Computed values

thermal atomic layer deposition of Al₃Sc from ScCl₃, followed by AlI₃ and then H₂, on the mixed Al/Sc-terminated Al₃Sc(111) surface (doses: 10 Pa for 2 s then 100 Pa for 10 s then 100 Pa for 10 s, with 5 s purges) was studied in a mean-field microkinetic model on r2SCAN+rVV10//rev-vdW-DF2 (worse than guessing on published processes) (remark: this model missed its lab check; no growth of Al3Sc, with solid ScI3 favoured; that may be false, as this functional puts deposition too far uphill; not yet steady), where its net number of Al atoms deposited per unit area per cycle at 200 °C equals 0.00 atoms/nm² and its net number of Sc atoms deposited per unit area per cycle at 200 °C equals 0.00 atoms/nm². Within a mean-field microkinetic model on r2SCAN+rVV10//rev-vdW-DF2 (worse than guessing on published processes), thermal ALD of Al3Ti on Al-terminated Al3Ti(110) from Ti(CH3)2Cp2, then AlH3(N(CH3)3) (doses: 10 Pa for 2 s then 100 Pa for 10 s, with 5 s purges) (remark: this model missed its lab check; the model has no sink for the precursor's carbon, so any that stays limits growth; the cycles deposit an excess of the co-reactant's metal, with solid Al4C3 favoured; the co-reactant alone keeps depositing its own metal) is found to have a net number of Al atoms deposited per unit area per cycle at 100 °C of 14000 atoms/nm², a net number of Ti atoms deposited per unit area per cycle at 100 °C of 0.00 atoms/nm², a net number of Al atoms deposited per unit area per cycle at 400 °C of 1.1e+07 atoms/nm² and a net number of Ti atoms deposited per unit area per cycle at 400 °C of 0.057 atoms/nm².